LAK on r²SCAN geometries gives cubic ZnS (F-43m) with I/(I+S) = 1.56% (4.0×10²⁰ cm⁻³) (periodically doped with neutral impurities, r2SCAN cell parameters from before doping, excluding SOC) (remark: the same calculation in HSE06 missed its lab check) a calculated ΔE_g (undoped host, same electron density, jellium background) of -0.001 eV, a blue shift of the absorption edge of the undoped host at the same electron concentration in jellium of 0.741 eV, an optical effective mass m*_opt of the dopant-free host with as many extra electrons and a uniform neutralizing background of 0.375 m_0 and an unscreened ω_p of the jellium-compensated pristine host at equal electron concentration of 1.21 eV. LAK on r²SCAN geometries predicts that S-doped BP (F-43m, 6.25% of P sites substituted, 2.7×10²¹ cm⁻³) (periodically doped with neutral impurities, r2SCAN cell parameters from before doping, excluding SOC) (remark: the same calculation in HSE06 missed its lab check) has a calculated ΔE_g (undoped host, same electron density, jellium background) of -0.022 eV, an optical effective mass m*_opt of the dopant-free host with as many extra electrons and a uniform neutralizing background of 0.451 m_0 and an unscreened ω_p of the jellium-compensated pristine host at equal electron concentration of 2.86 eV. HSE06 on r²SCAN geometries gives BAs (F-43m) with Zn on 6.25% of the B sites (2.3×10²¹ cm⁻³) (periodic array of neutral dopants, at the undoped r2SCAN lattice, no spin-orbit coupling) (remark: this method missed its lab check) a calculated change in E_g on adding as many holes to the undoped host in jellium of -0.035 eV, an optical effective mass for the same hole doping modelled by a uniform neutralising background instead of dopants of 0.374 m_0 and a bare plasma frequency ω_p of the pristine host at equal hole density in a uniform neutralising background of 2.90 eV. r2SCAN gives AlAs (F-43m) with Be on 3.12% of the Al sites (6.8×10²⁰ cm⁻³) (periodic array of neutral dopants, at the undoped r2SCAN lattice, no spin-orbit coupling) (remark: the same calculation in HSE06 missed its lab check) a calculated change in E_g on adding as many holes to the undoped host in jellium of 0.025 eV, an optical effective mass for the same hole doping modelled by a uniform neutralising background instead of dopants of 0.554 m_0 and a bare plasma frequency ω_p of the pristine host at equal hole density in a uniform neutralising background of 1.30 eV.